Task: estimate the hybrid DFT (HSE06) result for Ga on Sn's site next to Sb on Sn's site in rutile SnO2 [P42/mnm] (in its lowest form at each charge) (remark: the pair may not be bound; the supercell may bias an open shell's anisotropy; its two charges lie on unlike sites or axes; not checked against measurements).
Answer: (+2/+1) charge transition level above the VBM at +1.5% hydrostatic volume change 0.063 eV, (+2/+1) charge transition level above the VBM at +2% biaxial strain in the (001) plane 0.091 eV, thermodynamic transition level ε(+2/+1) relative to the valence band maximum, uniaxial stress along [100] giving -1% strain 0.020 eV and thermodynamic transition level ε(+2/+1) relative to the valence band maximum, uniaxial stress along [100] giving +1% strain 0.033 eV

Q: What does DD-r²SCAN give for the O–Ge complex (O_C–Ge_Si) in 4H-silicon carbide [P63mc] (minimum-energy configuration at every charge state) (remark: not checked against measurements)?
A: The lowest principal value of the defect elastic dipole, q = +2, Fermi energy at the valence-band maximum (expansion positive) is -2.3 eV, the P2 (principal elastic dipole components ordered P1 ≤ P2 ≤ P3, positive = expansive), q = +2, EF = E_VBM is 4.4 eV and the maximum eigenvalue of the elastic dipole tensor Pij for q = +2 and EF = E_VBM (positive = expansive) is 4.4 eV.

Task: estimate the HSE06 on r²SCAN geometries result for an O atom (bonded to 1 In and 2 Ga; 2.59 Å from the defect) at an O vacancy holding one H (charge -1; as H on metal; the missing O was bonded to 1 In, 1 Ga and 1 Zn; nearest metals Zn at 1.9 Å, Ga at 1.9 Å, In at 2.2 Å, Ga at 3.2 Å and In at 3.7 Å) in amorphous In-Ga-Zn oxide (In:Ga:Zn = 3:2:1) (remark: such values missed their lab check; a learned potential made the glass; metals trap two of the electrons, and in HSE06 such forms are almost never as stable as charge +1).
Answer: ¹⁷O quadrupolar coupling constant C_Q 5.80 MHz

Task: estimate the DD-PBE0 on HSE06 geometries result for C on As's site next to a vacancy of As in zinc-blende GaAs [F-43m] (charge -1, spin 1/2, about C1 symmetry, nucleus: As with 4 Ga at 2.44 to 2.49 Å, 2.49 Å from the atom with the most spin) (remark: this charge is never the stable one; the isotropic part lacks core polarization).
Answer: ⁷⁵As isotropic hyperfine coupling constant a_iso 112 MHz and ⁷⁵As anisotropic hyperfine constant b (A∥ = a + 2b) 15.5 MHz

Task: estimate the RPBE result for rhenium (Re) [P63/mmc] (sheared along [1-100] on (0001), cell otherwise free to relax) (remark: the same calculation in r2SCAN missed its lab check; in r2SCAN the structure is unstable, or nearly so, even before it's strained; earlier instabilities weren't tested).
Answer: theoretical shear strength at the first true-stress peak 10.1 GPa

Task: estimate the DFT (r2SCAN) result for V_O near the SiO2/polar-face 4H-SiC interface (model 4) (3.3 Å into the amorphous SiO2 from interface 1, the Si face, (0001), of 4H-SiC against SiO2, total charge 0, reaction: Si-Si + a free H atom → Si• + H-Si, or a bridge of H) (remark: one path at one site in one model; may include a change elsewhere in the stack; a doubtful saddle; no saddle lies above both ends; not checked against measurements).
Answer: barrier for the forward reaction 0.00 eV and reverse energy barrier 2.21 eV

Task: estimate the ωB97M-V//r²SCAN+rVV10 result for the reaction GeH4(g) + H* → GeH3* + H2(g) (exchange with a surface group; the molecule's Ge atom gives one of its own H atoms to the leaving group, and takes the surface's) at a surface Ge atom on hydrogen-passivated germanium (111) surface (surface cell area 1.25 nm²) (remark: not checked against measurements).
Answer: reactant adsorption energy (negative if bound) -0.16 eV, ΔE_rxn from the separated reactants to the separated products -0.39 eV, E(adsorbed products) − E(separated reactants), before desorption -0.44 eV and energy cost of desorbing the gaseous product from the surface 0.04 eV

Q: What does r²SCAN-D4/SMD//B3LYP-D4 give for the aqueous cleavage of the Si-N bond of Si(NH2)2(OH)-NHSiH3 (a cluster model of silicon nitride) by HF2⁻ (1 further explicit water, etchant at 1 mol/L, associative path) (remark: this method missed its lab check; with so few waters the separated reactants lie too high, so the etchant seems too reactive)?
A: The relative free energy ΔG of the adduct INT3 at 25 °C with the separated reactants as reference is 33.4 kJ mol⁻¹, the ΔG_TS4 relative to the sum of the isolated reactants (Si-N scission, T = 25 °C) is 37.1 kJ mol⁻¹ and the relative free energy of the product complex (PC) at 25 °C, with the sum of the isolated reactants set to zero is -37.2 kJ mol⁻¹.

Task: estimate the LAK on r²SCAN geometries result for an O atom (neighbours Ga at 1.88 Å (which has 3 O), Zn at 1.95 Å (4 O), Zn at 2.01 Å (4 O), Zn at 2.17 Å (4 O); 3.53 Å from the defect) at an O vacancy holding one H (charge 0; as H on metal; the missing O was bonded to 2 Ga and 1 Zn; nearest metals Zn at 1.6 Å, Ga at 1.9 Å, Ga at 2.1 Å, Zn at 3.1 Å and Zn at 3.5 Å) in amorphous Ga-Zn oxide (Ga:Zn = 1:2) (remark: a learned potential made the glass; this form is never the stable one in HSE06).
Answer: s-projected atomic spin population (PAW sphere) 0.006 electrons and p-orbital spin population in the atom's PAW sphere 0.076 electrons

Q: What does DFT (r2SCAN) give for a Be atom occupying an Al lattice site in aluminum arsenide (AlAs) (charge state -1) (remark: such values missed their lab check, which had only other elements; one k-point can split like atoms by about 0.3 eV)?
A: The initial-state chemical shift of the Al 2p binding energy with respect to the defect-free host, averaged over 3 atoms located 3.9 Å from the center of the defect is -0.35 eV and the initial-state chemical shift of the Al 2p binding energy with respect to the defect-free host, averaged over 9 atoms located 4.0 Å from the center of the defect is -0.35 eV.

Task: estimate the DFT (r2SCAN) result for an O atom (bonded to 2 Ga and 1 Zn; 2.81 Å from the defect) at an O vacancy holding one H (charge +1; as H on metal; the missing O was bonded to 1 Ga and 2 Zn; nearest metals Ga at 1.8 Å, Zn at 2.1 Å, Zn at 2.8 Å, Zn at 3.2 Å and Zn at 3.3 Å) in a-InGaZnO (In:Ga:Zn = 1:1:4) (remark: such values missed their lab check; a learned potential made the glass).
Answer: ¹⁷O quadrupolar coupling constant C_Q 4.29 MHz and EFG tensor asymmetry 0.45

Q: What does HSE06 on r²SCAN geometries give for an O atom (bonded to 1 In and 2 Ga; to 1 In and 3 Ga without the defect; 2.46 Å from the defect) at an O vacancy (charge +2; the missing O was bonded to 1 In and 2 Ga; nearest metals Ga at 2.5 Å, In at 2.7 Å, In at 3.4 Å, Ga at 3.6 Å and Ga at 3.7 Å) in amorphous indium gallium oxide with an atomic In:Ga ratio of 1:5 (remark: such values missed their lab check; a learned potential made the glass; includes a lasting rearrangement of the glass)?
A: The ¹⁷O quadrupolar coupling constant C_Q is 5.26 MHz.